[r²SCAN] MnAsSe (Pmn21): largest sphere-integrated spin magnetic moment = 3.86 μB, energy change from the most favourable altermagnetic order to the most favourable competing order = -157 meV per magnetic atom
[r²SCAN] Zr3TaFe4 (P4/mmm): largest sphere-integrated spin magnetic moment = 1.49 μB
[r²SCAN] Ca2Mn2O2SeS (Cm): largest sphere-integrated spin magnetic moment = 3.75 μB
[r2SCAN+U] LiAcNpO5 (C2/c): largest sphere-integrated spin magnetic moment = 1.01 μB, average spin splitting in the highest 1 eV of occupied states = 0.026 eV, average spin splitting in the lowest 1 eV of unoccupied states = 0.015 eV, energy change from the most favourable altermagnetic order to the most favourable competing order = -0.1 meV per magnetic atom
[r²SCAN] LaCo2Ge2 (I4/mmm): largest sphere-integrated spin magnetic moment = 1.15 μB
[r2SCAN+U] LiFe2P3O10 (P21/m): largest sphere-integrated spin magnetic moment = 3.49 μB, average spin splitting in the highest 1 eV of occupied states = 0.001 eV, average spin splitting in the lowest 1 eV of unoccupied states = 0.002 eV, energy change from the most favourable altermagnetic order to the most favourable competing order = 0.0 meV per magnetic atom
[r²SCAN] HfMnGe (Pnma): largest sphere-integrated spin magnetic moment = 3.31 μB, energy change from the most favourable altermagnetic order to the most favourable competing order = -38 meV per magnetic atom
[r²SCAN] VCrC (P21/c): largest sphere-integrated spin magnetic moment = 1.39 μB
[r2SCAN+U] Ba2TiTaO6 (Immm): largest sphere-integrated spin magnetic moment = 0.67 μB
[r²SCAN] MgFeGe4 (I4/mcm): largest sphere-integrated spin magnetic moment = 1.13 μB
[r2SCAN+rVV10] MnV2Te6 (C2/m): largest sphere-integrated spin magnetic moment = 3.49 μB
[r²SCAN] KMnVS3 (Cmcm): largest sphere-integrated spin magnetic moment = 3.64 μB, energy change from the most favourable altermagnetic order to the most favourable competing order = -52 meV per magnetic atom
[r²SCAN] CrSiPO (P4/nmm): largest sphere-integrated spin magnetic moment = 2.86 μB
[r2SCAN+rVV10] UO2I (Cmcm): largest sphere-integrated spin magnetic moment = 0.87 μB
[r2SCAN+U] CdFeSnO4 (Imma): largest sphere-integrated spin magnetic moment = 3.47 μB, energy change from the most favourable altermagnetic order to the most favourable competing order = -6.8 meV per magnetic atom
[r²SCAN] Ti3CuIn (C2/m): largest sphere-integrated spin magnetic moment = 0.89 μB
[r2SCAN+rVV10] Gd3BiO4Br4 (Amm2): largest sphere-integrated spin magnetic moment = 6.86 μB
[r2SCAN+rVV10] Tl2MnNp2S6 (C2/m): largest sphere-integrated spin magnetic moment = 4.35 μB
[r²SCAN] Na3Mn2HfS6 (C2/m): largest sphere-integrated spin magnetic moment = 4.06 μB
[r2SCAN+rVV10] Ba2Cu2UTe5 (C2/m): largest sphere-integrated spin magnetic moment = 2.24 μB
[r2SCAN+U] ZnNiP2O7 (P-1): largest sphere-integrated spin magnetic moment = 1.73 μB
[r²SCAN] BiNi9TeS8 (P4/mmm): largest sphere-integrated spin magnetic moment = 0.43 μB
[r²SCAN] SrLa4Co2 (P-1): largest sphere-integrated spin magnetic moment = 0.44 μB
[r2SCAN+U] Tl2NiTiO6 (C2/m): largest sphere-integrated spin magnetic moment = 1.69 μB